Task: estimate the hybrid DFT (HSE06) result for B7F64FeSb8 (No. 6).
Answer: calculated band gap 1.9 eV

Task: estimate the r2SCAN+rVV10 result for GeLa3N (No. 63).
Answer: formation energy -1.0 eV/atom

Q: What does r2SCAN+rVV10 give for In2Sc3Te6 (No. 12)?
A: The density is 5.54 g/cm³, the energy above competing phases is 42 meV/atom, the cohesive energy is 4.06 eV/atom and the states at Fermi level is 0.29 per eV per atom.

Task: estimate the r2SCAN+rVV10 result for Na2Ba4C12H7 (No. 187).
Answer: formation energy -0.3 eV/atom

Task: estimate the DFT (r2SCAN) result for the (001) face of Bi2ILaO4 (No. 123).
Answer: surface energy 0.3 J/m2

Task: estimate the r2SCAN+rVV10 result for the (0001) surface of Bi3Al3Mo2Se13 (P312).
Answer: ionization energy 4.5 eV

Q: What does hybrid DFT (HSE06) give for GeLu3O24V8 (No. 1)?
A: The calculated band gap is 2.3 eV.

Task: estimate the DFT (r2SCAN) result for the (0001) face of Mo3N2 (No. 194).
Answer: surface energy 2.5 J/m2

Task: estimate the r2SCAN+rVV10 result for Na4O(OH)2 (I4/mmm).
Answer: net magnetic moment 0.0 μB/atom

Q: What does HSEsol give for AlGaLi2S5Zn (No. 5)?
A: The calculated least direct gap is 4.08 eV, the density is 2.88 g/cm³ and the energy above competing phases is 15 meV/atom.

Task: estimate the hybrid DFT (HSE06) result for Hf7Pd8Sb4Sn4 (No. 119).
Answer: calculated band gap 0.8 eV

Task: estimate the DFT (r2SCAN) result for the (031) surface of Hf2Ta4Rh7Sb7 (P1) (remark: may be polar).
Answer: surface energy 1.8 J/m2

Task: estimate the QSGW result for AgF3 (No. 15).
Answer: calculated band gap 3.9 eV

Q: What does DFT (r2SCAN) give for B3Hf3Sn2 (No. 74)?
A: The density is 10.41 g/cm³, the energy above competing phases is 178 meV/atom, the cohesive energy is 6.10 eV/atom and the states at Fermi level is 0.37 per eV per atom.

Task: estimate the DFT (r2SCAN) result for KTaN2 (R-3m).
Answer: net magnetic moment 0.0 μB/atom

Q: What does the study of doping limits (r2SCAN+rVV10, against HSE06's band edges) give for CdHgP4 (No. 7)?
A: The p-type doping limit above the valence-band top is -0.21 eV.